polar Pca2₁ HfO2 with cation-site Gd and anion-site F fractions of 6.25% and 3.12% respectively (zero external stress, one special quasi-random Hf30Gd2O62F2 cell, domain-wall-free switching with interchange of the spacer and polar layers) was studied in GGA-PBEsol (remark: the same calculation in r2SCAN+rVV10 missed its lab check; another path to the same state is lower; real films switch at far lower fields), where its intrinsic coercive field from max. dE/dP along the path, forward switching equals 15.3 MV/cm and its Ec (intrinsic, max. path slope, backward) equals 11.1 MV/cm.

HfH(NH) on the mixed hafnium/nitrogen-terminated HfN (100) surface was studied in r2SCAN+rVV10//rev-vdW-DF2 (remark: the same calculation in rev-vdW-DF2 missed its lab check), where its reaction energy of formation from solid hafnium, gaseous NH3 and gaseous H2 equals -1.41 eV.

Cleavage on the (10-10) plane of Os [P63/mmc] (cut between atomic planes 1.58 Å apart) was studied in r²SCAN (remark: not checked against measurements; r2SCAN probably overstates the clean faces' magnetism), where its relaxed work of separation W_sep in the 1×1 surface cell (both surfaces combined) equals 7.34 J/m^2, its ideal work of separation W_sep to create two unrelaxed surfaces equals 7.67 J/m^2, its ideal cleavage strength (rigid separation) equals 55.5 GPa, its crack opening at the maximum of the traction–separation curve equals 0.56 Å and its unrelaxed cleavage energy per broken bond equals 0.94 eV.

A Zn atom (bonded to 4 O; 2.94 Å from the defect) at an O vacancy with one H 2.9 Å away (charge -1; as H on metal; the missing O was bonded to 1 Ga and 3 Zn; the metals nearest to the vacant site are Zn at 1.7 Å, Ga at 1.7 Å, Zn at 1.7 Å, Zn at 2.6 Å and Zn at 2.9 Å) in amorphous InGaZnO_x (In/Ga/Zn molar ratio 1/3/6) was studied in r²SCAN (remark: such values missed their lab check; a learned potential made the glass; metals trap two of the electrons, and in HSE06 such forms are almost never as stable as charge +1), where its zinc-67 quadrupolar coupling C_Q equals 25.7 MHz and its asymmetry parameter of the nuclear quadrupole interaction equals 0.39.

the reaction Ru(C2H5)Cp(CO)2* + H* → Ru(C2H5)(CO)2* + CpH* on Ru(10-15) precovered with 11.8 H per nm² (A = 1.69 nm²) was studied in harmonic transition-state theory on r2SCAN+rVV10//rev-vdW-DF2 (remark: the same calculation in rev-vdW-DF2 missed its lab check on clean surfaces' barriers; only an estimate, as no saddle converged; may be too fast, as any rise to the separated fragments isn't counted), where its common logarithm of the rate constant of the forward reaction in s⁻¹ per site, at 200 °C and unit coverages equals -15.0, its common logarithm of the rate constant of the forward reaction in s⁻¹ per site, at 300 °C and unit coverages equals -9.8 and its common logarithm of the rate constant of the forward reaction in s⁻¹ per site, at 400 °C and unit coverages equals -6.2.

yttrium-doped ZrO2, antipolar orthorhombic phase (Pbca), 12.5% of cation sites doped, 3.12% of oxygen sites vacant as compensation (lattice-matched to the polar phase's (001) plane under -2% biaxial strain, own minimum-energy orientation, cation disorder from a single Zr28Y4O62 SQS) was studied in r2SCAN+rVV10, where its Y effective coordination number equals 6.7, its mean interatomic distance from Y to its bonded neighbors equals 2.285 Å, its Zr effective coordination number equals 6.6, its mean interatomic distance from Zr to its bonded neighbors equals 2.138 Å, its O effective coordination number equals 3.4 and its mean interatomic distance from O to its bonded neighbors equals 2.149 Å.

An O atom (bonded to 4 Zn; 2.82 Å from the defect) at interstitial H (charge -1; as a hydroxyl; nearest metals Zn at 2.3 Å, Zn at 2.4 Å, Zn at 2.4 Å, In at 2.7 Å and Zn at 2.8 Å) in indium zinc oxide (amorphous, 1 In per 3 Zn) was studied in HSE06 on r2SCAN geometries (remark: such values missed their lab check; a learned potential made the glass; it may ionize in a larger cell; metals trap two of the electrons, and in HSE06 such forms are almost never as stable as charge +1; includes a lasting rearrangement of the glass), where its ¹⁷O quadrupolar coupling constant C_Q equals 1.19 MHz.

The reaction Ta-N + HBr → Ta-Br + H-N of one molecule with one Ta-N bond in non-crystalline Ta3N5 (single representative site, r(Ta–N) = 2.12 Å, 6 N on the attacked Ta, 4 Ta on the leaving N, angles to the bond 88°/99°/171°) was studied in r2SCAN+rVV10 (remark: barely checked against measurements; a learned potential made the glass; other bonds change too; probably about 0.2 eV too low, to judge by coupled cluster on molecules; the search is unsure in glasses with a metal; leaves out any barrier to the bond's final parting), where its TS energy (relative to the isolated molecule and bare glass) equals 4.15 eV and its E_act with respect to the molecule's most favorable state next to the bond equals 0.27 eV.

Hafnium at the aluminum position paired with zinc at the aluminum position in AlN (charge -1, spin 1/2, about Cs symmetry, nucleus: N with 4 Al at 1.87 to 1.90 Å, 3.55 Å from the atom with the most spin) was studied in HSE, where its integrated p spin density inside the atomic PAW sphere equals 0.018 electrons.

The 6 Ga atoms in amorphous InGaZnO_x (In/Ga/Zn molar ratio 5/1/6) (quenched sample no. 5, free of defects) was studied in r²SCAN (remark: not checked against measurements; a learned potential made the glass), where its Ga 1s XPS binding energy shift from the all-Ga average (initial-state approximation, mean of the 5 sites coordinated to 4 O) equals 0.07 eV.

Within r²SCAN, Bi at the Σ9 (114)[1-10] symmetric tilt grain boundary in fcc Cu (one solute atom per 1.08 nm²) (remark: only its sign was checked against measurements) is found to have an effect of solute on work of separation, per solute atom, Rice-Wang (positive = cohesion-enhancing, negative = embrittling), ground-state solute site on either fracture surface of -2.09 eV and a change in ideal work of separation per area, solute in its most stable free-surface site on either side of -0.31 J/m^2.

Within r2SCAN ΔSCF on r2SCAN+rVV10 geometries, a C atom (in C5H7O2; bonded to O and 3 C; one of 2 alike) of reacted acetylacetone (enol) (split into C5H7O2 (on C and Si) and H (on C)) on bare 4H-SiC(11-20) (coverage 0.93 per nm²) (remark: other products may be lower) is found to have a BE(C 1s) relative to E_vac of the surface prior to adsorption (single-line experimental calibration) of 291.12 eV, a carbon 1s core-electron binding energy shift (ΔCEBE) from the same level in the substrate of 3.31 eV, a C 1s CLS in the initial-state approximation, relative to the substrate peak of 2.29 eV and a final-state relaxation term in BE(C 1s) − BE(substrate C 1s) of 1.02 eV.